First-principles data

reaction Rh(acac)(CO)2* → Rh(CO)2* + acac* on Rh(111) precovered with 5.1 O per nm², 1.57 nm² cell, acac: acetylacetonate
functional: harmonic transition-state theory on optB88-vdW//rev-vdW-DF2
remark: the same calculation in rev-vdW-DF2 missed its lab check on clean surfaces' barriers; the barrier may be too high, as the path starts above the reactants' lowest state; may be too fast, as any rise to the separated fragments isn't counted
log10(kf/s⁻¹) at 200 °C: -0.3
log10(kf/s⁻¹) at 300 °C: 2.2
log10(kf/s⁻¹) at 400 °C: 4.0
log10 γ (reaction probability per gas-phase collision with the surface, no blocking by the layer, 300 °C): 0.0

β-Si3N4(0001) surface with 6.0 NH2 and 6.0 NH groups per nm², N atom (in H7HfIN3Si; bonded to 2 H and Hf; accepting an H bond from N; one of 2 alike) of the adsorbed product of the step Hf-N-H* + SiH2I2 → Hf-N-SiH2I* + HI (earlier: HfCl4 binds at N-H and loses Cl as HCl, then NH3 replaces the grafted group's Cl with NH2, releasing HCl (three times)), surface coverage 0.67 nm⁻²
functional: r2SCAN+rVV10
remark: the product may have lower forms
d(N–H): 1.01 Å
d(N–Hf): 2.13 Å
H···A distance as acceptor A in N–H···A: 2.14 Å
height z (z = 0 at the top heavy atom of the adsorbate-free surface): 2.2 Å

clean Ru(0001), RuO4 adsorbed on a full inhibitor layer of benzotriazole (bound by benzotriazole → C6H5N3*; 1.9 per nm²), A = 1.57 nm², P = 10 Pa
functional: transition-state theory on rev-vdW-DF2//r2SCAN+rVV10
remark: not checked against measurements; with estimated vibrations
log10(equilibrium coverage) of the molecularly adsorbed species at 250 °C, as a fraction of sites and with reactions neglected: 0.0

one absorbed water molecule (undissociated or split into a hydroxyl pair) in an amorphous oxide with cation ratio In:Ga:Zn = 2:1:1, at a site beside a void where it rests at charge 0 as two hydroxyls, with O bonded to Ga at 1.86 Å, Zn at 1.95 Å, and O bonded to Ga at 2.03 Å, Zn at 2.05 Å, In at 2.21 Å
functional: r²SCAN
remark: a learned potential made the glass; not checked against measurements, and a related check on crystals missed; one site in one model
energy change on splitting the molecule into two hydroxyl groups: -0.66 eV

freestanding (010)-oriented Hf0.5Zr0.5O2 thin film 6 cation layers thick, cut from the ferroelectric orthorhombic Pca2_1 phase, c-axis polarization, alternating hafnium and zirconium planes, H2O uptake of 2 per 27 Å² per side
functional: r2SCAN+rVV10
remark: not checked against measurements; sensitive to the arrangement of H; the k-mesh can miss a band edge
mean IE of the two faces: 7.03 eV
depth of the conduction band minimum below the vacuum level, averaged over both faces: 2.44 eV
theoretical band-gap energy (counting any surface states): 4.59 eV

bare (0001) surface of α-Al2O3, Cl atom (bonded to Al of the surface) of the adsorbed product of the step HfCl4 → HfCl3* + Cl*, surface coverage 0.73 nm⁻²
functional: r2SCAN+rVV10
remark: the product may have lower forms
interatomic distance of the Cl-Al bond (adsorbate to substrate): 2.12 Å
height z (z = 0 at the top heavy atom of the adsorbate-free surface): 2.7 Å

clean Cu(111), reaction [C2F3O2]* + HfCp(NMe2)3 → NMe2* + [C2F3O2]Hf(C5H5)(NMe2)2* (HfCp(NMe2)3 = (cyclopentadienyl)tris(dimethylamido)hafnium) at a full inhibitor layer of CF3COOH (bound by CF3COOH → C2O2F3* + ½ H2; 6.1 per nm²), A = 1.48 nm², P = 10 Pa
functional: transition-state theory on r2SCAN+rVV10
remark: not checked against measurements; a surface atom is drawn up, over an unknown barrier; an unconfirmed saddle; its electronic state is in doubt; with estimated vibrations
log10 of the back-reaction rate constant in s⁻¹ at 250 °C: 6.0

V_O defect in the interface region of a-SiO2 on a-InGaZnO4, mixed Ga/In/Zn coordination (1/1/1), 3.1 Å inside a-InGaZnO4 from interface 2
functional: HSE
remark: one site in one model
total spin magnetisation in charge state +2: 0.00 μB
shortest interatomic distance across the vacant site, Zn-In, for charge state q = +2: 3.40 Å

gas-phase reaction MoO2Br2 + Si(OH)(NH2)3 → MoO(OSi(NH2)3)(OH)Br2, second reactant: a molecular model of a silanol on nitride; surface modeled: silicon nitride
functional: r2SCAN-D4//ωB97X-D3(BJ)
remark: not checked against measurements; another of the model's groups binds in the highest saddle, which may lie too low; part of the path wasn't followed, so the barrier may be higher
ΔH‡(298 K) relative to separated reactants on the singlet surface: 3.8 kJ/mol

dissociation of C2H4O3 into H⁺ and C2H3O3⁻ in aqueous solution, ligand, in any protonation state: glycolate
functional: r2SCAN-D4/SMD//B3LYP-D4 with 12 explicit outer waters
remark: the method's mean absolute error on like measurements is 2.0 log units
−log Ka at 25 °C: 2.1

the third intermediate in the aqueous cleavage of the Si-O bond of Si(OSiH3)3-OH (a cluster model of SiO2) by NH3, 3 further explicit waters, etchant at 1 mol/L, associative path; at this point: adduct
functional: ωB97M-V/SMD//B3LYP-D4
Si(central)–O(leaving) Wiberg index: 0.34
IAO partial charge of the central Si: 1.80 e
IAO atomic charge on the departing O atom: -0.69 e
Si–N Wiberg index for the newly created bond: 0.43

gas-phase protolysis Cu(acac)2 + HCOOH → Cu(HCOO)(acac) + Hacac, Hacac: acetylacetone (enol), acac: acetylacetonate
functional: ωB97X-D3(BJ)
change in entropy from reactants to products at 298 K and 1 bar: 15.8 J/(mol K)
ΔZPVE from reactants to products: 0.6 kJ/mol

SiHCH3 adspecies on the Si termination of NbSi2(10-12)
functional: rev-vdW-DF2
adsorbate net charge from Bader charge analysis: -0.22 e
adsorbate-induced work function change, one adsorbate per 1.53 nm²: -0.27 eV
highest harmonic wavenumber of the adsorbate: 3030 1/cm

bare Ta(110), aniline adsorbed, 1.23 nm² cell
functional: r2SCAN+rVV10
energy change on adsorption of the intact molecule (negative if bound): -3.91 eV

[CeF6]³⁻(aq), octahedral, S = 1/2
functional: ωB97M-V/SMD//B3LYP-D4 with no outer waters
Ce–F Wiberg bond index: 0.52

AlN, aluminum vacancy, charge -2, spin 1/2, about Cs symmetry, nucleus: Al with 4 N at 1.88 to 1.90 Å, 4.62 Å from the atom with the most spin, mean of 2 alike
functional: HSE
local spin population from Voronoi analysis: 0.003 electrons
spin-up minus spin-down p occupation in the atom's PAW sphere: 0.002 electrons
d-projected spin magnetization within the atom's PAW sphere: 0.001 electrons

reaction Co(tmeda)Cl2* → CoCl2* + tmeda* on Al/Co-terminated CoAl(110), tmeda: tetramethylethylenediamine
functional: harmonic transition-state theory on RPBE//rev-vdW-DF2
remark: may include the slab's own magnetism; only an estimate, as no saddle converged
log10(kf/s⁻¹) at 200 °C: 5.6
log10(kf/s⁻¹) at 300 °C: 7.0
log10(kf/s⁻¹) at 400 °C: 8.0
base-10 logarithm of the per-site reverse rate constant in s⁻¹ at 300 °C and unit coverages: 7.8
log₁₀ of the surface reaction probability per collision from the gas phase at 300 °C: -11.0

gaseous IF⁻, doublet, anion of: iodine monofluoride
functional: ωB97X-D3(BJ)
ZPE: 0.018 eV
harmonic vibrational frequency: 286 1/cm

wurtzite GaN with Mg on 4.17% of the cation sites and Nb on 2.08% of the cation sites, stress-free, one quasi-random Ga45Mg2NbN48 cell
functional: HSE
remark: this method missed its lab check
theoretical band-gap energy (counting any defect levels): 3.18 eV

gaseous SF3Br, name: bromotrifluorosulfur
functional: PBE0-D3(BJ)//ωB97X-D3(BJ)
remark: not checked against measurements
ionisation energy (vertical): 11.56 eV
vertical electron affinity: 1.08 eV
adiabatic EA: 2.54 eV
vertical electron detachment energy of the anion: 3.72 eV

tetragonal rutile SnO2, complex of a zinc substitutional on tin and an antimony substitutional on tin, charge state -1
functional: r²SCAN
remark: such values missed their lab check, which had only other elements
initial-state Sn 3d core-level binding energy shift relative to the pristine crystal for an atom 4.6 Å from the defect center: -0.46 eV
initial-state Sn 3d core-level binding energy shift relative to the pristine crystal for an atom 4.7 Å from the defect center: -0.68 eV
initial-state Sn 3d core-level binding energy shift relative to the pristine crystal for an atom 4.8 Å from the defect center: -0.05 eV

reaction Cu(CH3C(O)CHC(CH2)O)(acac)* → Cu(acac)* + CH3C(O)CHC(CH2)O* on Al-terminated θ-CuAl2(001), acac: acetylacetonate
functional: harmonic transition-state theory on optB88-vdW//rev-vdW-DF2
remark: the same calculation in rev-vdW-DF2 missed its lab check on barriers; the surface itself rearranges; a bond is so stretched that an adsorbate may be little more than its pieces
log10(kf/s⁻¹) at 200 °C: 7.9
log10(kf/s⁻¹) at 300 °C: 8.8
log10(kf/s⁻¹) at 400 °C: 9.4

reaction NH* → H* + N* on Ni/Si-terminated NiSi(010) (axes b < a < c)
functional: RPBE//rev-vdW-DF2
intrinsic activation energy of the surface step, from the adsorbed reactant: 1.45 eV

gas-phase dissociative ionization e⁻ + Zr(CH2tBu)Cl3 → Zr(CH2tBu)Cl2 + Cl⁺ + 2 e⁻
functional: B2GP-PLYP-D3(BJ)//ωB97X-D3(BJ)
remark: not checked against measurements
thermochemical threshold Eth(0 K): 18.06 eV

YOBr → YBr + O (gas phase)
functional: ωB97M-V//ωB97X-D3(BJ)
remark: not checked against measurements
bond dissociation energy at 0 K: 6.59 eV

fourth intermediate in the aqueous cleavage of the Si-N bond of Si(SiH3)(NH2)2-NHSiH3 (a cluster model of silicon-rich nitride) by HF, 3 further explicit waters, etchant at 1 mol/L, associative path; at this point: adduct
functional: B3LYP-D4/C-PCM
Si–N distance to the leaving group: 2.008 Å

Ti interstitial in a-WSi2, seeded in the largest open-volume sites and relaxed, site-averaged
functional: r²SCAN
remark: not checked against measurements; a learned potential made the glass
heat of solution relative to bulk Ti: -1.22 eV

the (105)[010] symmetric tilt grain boundary in C11b MoSi2
functional: RPBE
remark: not checked against measurements
work of separation of the interface: 2.84 J m⁻²

NbAl3 (space group No. 139), (211) surface plane, outer planes as cut: Al/Al/Al/Nb at depths of 0.0/0.4/0.8/1.3 Å, axes: 3.8 × 3.8 × 8.6 Å
functional: rev-vdW-DF2
remark: not checked against measurements
E_vac − EF: 4.30 eV

single Ta atom on suspended single-layer GaS with one V_S in the top face
functional: r2SCAN+rVV10
remark: not checked against measurements; the top is a crossing of two electronic states; a trap on the path costs more to leave; from below, a trap on the path costs more to leave; assumes that the spin changes freely
crossing barrier from the upper face to the lower face, with the landed adatom as initial state: 2.51 eV

gaseous LaF2, name: lanthanum difluoride
functional: binary-encounter-Bethe (BEB) theory on Hartree-Fock orbitals with an ωB97M-V threshold
remark: not checked against measurements; Hartree-Fock's electronic state may differ from DFT's
total electron-impact ionization cross section at 50 eV: 6.82 Å²
total electron-impact ionization cross section at 70 eV: 7.21 Å²
total electron-impact ionization cross section at 100 eV: 7.12 Å²
total electron-impact ionization cross section at 200 eV: 5.92 Å²
total electron-impact ionization cross section at 500 eV: 3.67 Å²
total electron-impact ionization cross section at 1000 eV: 2.28 Å²

gaseous CF3CF2CH3, name: 1,1,1,2,2-pentafluoropropane
functional: binary-encounter-Bethe (BEB) theory on Hartree-Fock orbitals with an ωB97M-V threshold
remark: not checked against measurements; its ionization threshold is unsure
total electron-impact ionization cross section at 200 eV: 8.98 Å²
total electron-impact ionization cross section at 500 eV: 5.97 Å²
total electron-impact ionization cross section at 1000 eV: 3.81 Å²